{"formula": "free film of polar orthorhombic (Pmn21) HfO2", "case": "bare, from bulk and surface energies alone", "xc": "LDA on r2SCAN+rVV10 geometries", "remark": "the same calculation in r2SCAN+rVV10 missed its lab check; rough under about 2 nm", "thickness below which it is more stable than the monoclinic (P21/c) phase (at that phase's density) [nm]": 0.67}